Simulation summary

We ran r2SCAN on a Ga atom (bonded to 4 O; 3.89 Å from the defect) at an O vacancy holding two H (charge +2; as one H on metal and a hydroxyl; the missing O was bonded to 1 Ga and 3 Zn; nearest metals Ga at 1.9 Å, Zn at 1.9 Å, Zn at 2.1 Å, Zn at 2.8 Å and Zn at 3.3 Å) in amorphous GaZnO_x (Ga/Zn = 1/2) (remark: not checked against measurements; a learned potential made the glass; without the cell's charged background, about 0.2 eV higher per unit of positive charge; with the core hole its sign may differ) and found that its initial-state Ga 1s binding-energy shift (relative to its element's mean in the defect-free film) is 0.10 eV and its initial-state Ga 1s binding-energy shift (relative to the same atom without the defect) is -0.16 eV.
When a Ga atom (bonded to 4 O; 3.37 Å from the defect) at an O vacancy (charge 0; the missing O was bonded to 2 In and 1 Zn; nearest metals In at 1.7 Å, In at 2.0 Å, Zn at 2.6 Å, Ga at 3.4 Å and Ga at 3.7 Å) in a-InGaZnO4 is calculated with r2SCAN (remark: not checked against measurements; a learned potential made the glass; with the core hole its sign may differ), the initial-state Ga 1s binding-energy shift (relative to its element's mean in the defect-free film) is -0.12 eV and the initial-state Ga 1s binding-energy shift (relative to the same atom without the defect) is 0.14 eV.
We ran r2SCAN on a Ga atom (bonded to 4 O; 2.83 Å from the defect) at interstitial H (charge -1; as H on metal; nearest metals Ga at 1.7 Å, Ga at 1.7 Å, Ga at 2.8 Å, Ga at 3.1 Å and Zn at 3.3 Å) in amorphous In-Ga-Zn-O (In:Ga:Zn = 2:1:1) (remark: not checked against measurements; a learned potential made the glass; usually not the lowest form at this charge; without the cell's charged background, about 0.2 eV higher per unit of positive charge; with the core hole its sign may differ) and found that its initial-state Ga 1s binding-energy shift (relative to its element's mean in the defect-free film) is 0.24 eV and its initial-state Ga 1s binding-energy shift (relative to the same atom without the defect) is 0.13 eV.
When a Ga atom (bonded to 5 O; to 4 O without the defect; 3.97 Å from the defect) at an O vacancy holding one H (charge -1; as H on metal; the missing O was bonded to 3 Ga; nearest metals Ga at 1.1 Å, Ga at 1.6 Å, Ga at 2.5 Å, Ga at 3.1 Å and Ga at 3.4 Å) in a-Ga2O3 is calculated with r2SCAN (remark: not checked against measurements; a learned potential made the glass; metals trap two of the electrons, and in HSE06 such forms are almost never as stable as charge +1; without the cell's charged background, about 0.2 eV higher per unit of positive charge; with the core hole its sign may differ), the initial-state Ga 1s binding-energy shift (relative to its element's mean in the defect-free film) is -0.18 eV and the initial-state Ga 1s binding-energy shift (relative to the same atom without the defect) is -0.12 eV.
When a Ga atom (bonded to 4 O; 3.18 Å from the defect) at interstitial H (charge -1; as a hydroxyl; nearest metals In at 2.6 Å, In at 2.7 Å, In at 2.9 Å, In at 2.9 Å and Ga at 3.2 Å) in amorphous In-Ga-Zn oxide (In:Ga:Zn = 3:2:1) is calculated with r2SCAN (remark: not checked against measurements; a learned potential made the glass; it may ionize in a larger cell; metals trap two of the electrons, and in HSE06 such forms are almost never as stable as charge +1; without the cell's charged background, about 0.2 eV higher per unit of positive charge; with the core hole its sign may differ), the initial-state Ga 1s binding-energy shift (relative to its element's mean in the defect-free film) is 0.24 eV and the initial-state Ga 1s binding-energy shift (relative to the same atom without the defect) is -0.10 eV.
We ran r2SCAN on a Ga atom (bonded to 4 O; 3.57 Å from the defect) at an O vacancy (charge +2; the missing O was bonded to 2 In and 1 Ga; nearest metals Ga at 2.5 Å, In at 2.5 Å, In at 2.6 Å, Ga at 2.7 Å and In at 3.4 Å) in amorphous In-Ga oxide (In:Ga = 1:1) (remark: not checked against measurements; a learned potential made the glass; without the cell's charged background, about 0.2 eV higher per unit of positive charge; with the core hole its sign may differ) and found that its initial-state Ga 1s binding-energy shift (relative to its element's mean in the defect-free film) is 0.44 eV and its initial-state Ga 1s binding-energy shift (relative to the same atom without the defect) is 0.19 eV.
We ran r2SCAN on a Ga atom (bonded to 4 O; 3.56 Å from the defect) at interstitial H (charge -1; as H on metal; nearest metals In at 1.8 Å, In at 2.0 Å, Ga at 2.8 Å, In at 3.1 Å and Zn at 3.2 Å) in amorphous In-Ga-Zn-O (In:Ga:Zn = 2:2:1) (remark: not checked against measurements; a learned potential made the glass; usually not the lowest form at this charge; without the cell's charged background, about 0.2 eV higher per unit of positive charge; with the core hole its sign may differ) and found that its initial-state Ga 1s binding-energy shift (relative to its element's mean in the defect-free film) is -0.20 eV and its initial-state Ga 1s binding-energy shift (relative to the same atom without the defect) is -0.15 eV.
We ran r2SCAN on a Ga atom (neighbours O at 1.81, 1.86 and 1.88 Å; H at 1.58 Å; nearest metal In at 3.04 Å; 1.58 Å from the defect) at an O vacancy holding one H (charge -1; as H on metal; the missing O was bonded to 1 In and 2 Ga; nearest metals Ga at 1.9 Å, In at 2.5 Å, Ga at 2.7 Å, In at 3.0 Å and In at 3.6 Å) in amorphous In-Ga-Zn-O (In:Ga:Zn = 1:2:1) (remark: not checked against measurements; a learned potential made the glass; metals trap two of the electrons, and in HSE06 such forms are almost never as stable as charge +1; includes a lasting rearrangement of the glass; without the cell's charged background, about 0.2 eV higher per unit of positive charge; with the core hole its sign may differ) and found that its initial-state Ga 1s binding-energy shift (relative to its element's mean in the defect-free film) is -0.08 eV and its initial-state Ga 1s binding-energy shift (relative to the same atom without the defect) is -0.08 eV.
When a Ga atom (bonded to 4 O; 3.35 Å from the defect) at interstitial H (charge -1; as H on metal; nearest metals Ga at 1.5 Å, Ga at 2.8 Å, Ga at 3.1 Å, Ga at 3.3 Å and In at 3.4 Å) in amorphous InGaO_x (In/Ga = 1/5) is calculated with r2SCAN (remark: not checked against measurements; a learned potential made the glass; usually not the lowest form at this charge; without the cell's charged background, about 0.2 eV higher per unit of positive charge; with the core hole its sign may differ), the initial-state Ga 1s binding-energy shift (relative to its element's mean in the defect-free film) is 0.00 eV and the initial-state Ga 1s binding-energy shift (relative to the same atom without the defect) is -0.01 eV.
When a Ga atom (bonded to 4 O; 3.17 Å from the defect) at an O vacancy (charge +2; the missing O was bonded to 1 In and 2 Zn; nearest metals In at 2.3 Å, Zn at 2.6 Å, Zn at 2.9 Å, Zn at 2.9 Å and Zn at 3.1 Å) in amorphous In-Ga-Zn-O (In:Ga:Zn = 1:3:6) is calculated with r2SCAN (remark: not checked against measurements; a learned potential made the glass; without the cell's charged background, about 0.2 eV higher per unit of positive charge; with the core hole its sign may differ), the initial-state Ga 1s binding-energy shift (relative to its element's mean in the defect-free film) is -0.23 eV and the initial-state Ga 1s binding-energy shift (relative to the same atom without the defect) is 0.05 eV.
We ran r2SCAN on a Ga atom (bonded to 4 O; 3.84 Å from the defect) at interstitial H (charge -1; as a hydroxyl; nearest metals Ga at 2.3 Å, Zn at 2.6 Å, Ga at 2.7 Å, Zn at 2.9 Å and Zn at 3.3 Å) in amorphous In-Ga-Zn-O (In:Ga:Zn = 1:3:2) (remark: not checked against measurements; a learned potential made the glass; metals trap two of the electrons, and in HSE06 such forms are almost never as stable as charge +1; without the cell's charged background, about 0.2 eV higher per unit of positive charge; with the core hole its sign may differ) and found that its initial-state Ga 1s binding-energy shift (relative to its element's mean in the defect-free film) is 0.22 eV and its initial-state Ga 1s binding-energy shift (relative to the same atom without the defect) is 0.04 eV.
When a Ga atom (bonded to 5 O; 3.56 Å from the defect) at an O vacancy holding one H (charge +1; as H on metal; the missing O was bonded to 2 In and 2 Zn; nearest metals In at 2.0 Å, Zn at 2.2 Å, In at 2.3 Å, Zn at 2.6 Å and In at 3.4 Å) in amorphous In-Ga-Zn oxide (In:Ga:Zn = 4:2:3) is calculated with r2SCAN (remark: not checked against measurements; a learned potential made the glass; without the cell's charged background, about 0.2 eV higher per unit of positive charge; with the core hole its sign may differ), the initial-state Ga 1s binding-energy shift (relative to its element's mean in the defect-free film) is 0.15 eV and the initial-state Ga 1s binding-energy shift (relative to the same atom without the defect) is 0.13 eV.